DFT results

- Ca4Te3S in Pm-3m, on the lattice of Sr4Te3S: optB88-vdW calculated lowest direct bandgap 2.035 eV
- Sc3CP in Cmcm: PBEsol mean atomic volume 16.1 Å³ per atom
- TaGeSe2 in P63/mmc: HSE06 elastic constant C33 191.4 GPa, elastic constant C44 14.54 GPa, Voigt-Reuss-Hill Poisson ratio ν_VRH 0.290, polycrystalline P-wave velocity 3.908 km s⁻¹, polycrystalline transverse sound velocity 2.125 km s⁻¹, elastic-constant Debye temperature TD 252.6 K
- C10H6Tl2F4N4 in C2/m, at 4 GPa: N12 calculated lowest direct bandgap 1.544 eV
- Ga2In4Te3Se3 in P3m1, +1.2% biaxial strain in the (0001) plane: HSE06+D3 strain perpendicular to the (0001) plane -0.906 %
- Pt4Zr2HfGe4 in Immm: HSE06 calculated band gap 0.00 eV
- PdCaCl6 in R-3m, on the lattice of SrPdCl6: HLE17 calculated band gap 0.69 eV
- ZnSc2O in R-3m: SevenNet-l3i5 (machine-learned potential) (remark: doubtful: it relaxed to a cell whose proportions differ from the given one's by over 8%) lowest zone-center optical phonon frequency (negative if imaginary) 113.8 cm⁻¹